{"compound": "Fe2Pt2Al", "space_group": "C2/m", "method": "MACE-MPA-0 (machine-learned potential)", "V/N [Å3/atom]": 14.0}
{"compound": "ZrHf2S3Se3", "space_group": "P3m1", "method": "rVV10", "V/N [Å3/atom]": 24.3}
{"compound": "Zn2Hg2SSe3", "space_group": "R3m", "method": "r²SCAN", "V/N [Å3/atom]": 25.1}
{"compound": "SnBa3O4", "space_group": "I4/mmm", "method": "AM05", "V/N [Å3/atom]": 19.5}
{"compound": "Sc2SeO", "space_group": "R-3m", "method": "MACE-MPA-0 (machine-learned potential)", "V/N [Å3/atom]": 15.4}
{"compound": "Al2AsSb", "space_group": "P3m1", "system": "-0.5% biaxial strain in the (0001) plane", "method": "TM", "V/N [Å3/atom]": 25.5}
{"compound": "Al5P2As2Sb", "space_group": "R3m", "system": "at p = 1.5 GPa", "method": "GFN1-xTB (tight binding)", "V/N [Å3/atom]": 21.6}
{"compound": "InYOSe2", "space_group": "P4/nmm", "method": "r²SCAN", "V/N [Å3/atom]": 21.2}
{"compound": "BaLi2Te2", "space_group": "P-3m1", "method": "PBEsol", "V/N [Å3/atom]": 30.3}
{"compound": "Al5P3AsSb", "space_group": "R3m", "method": "HSE06", "V/N [Å3/atom]": 22.6}
{"compound": "Mo3S4SeTe", "space_group": "Cm", "method": "r2SCAN+D3(BJ)", "V/N [Å3/atom]": 19.7}
{"compound": "Li10N3Br", "space_group": "P-6m2", "system": "-1% equibiaxial strain in (0001)", "method": "HSE06", "V/N [Å3/atom]": 12.5}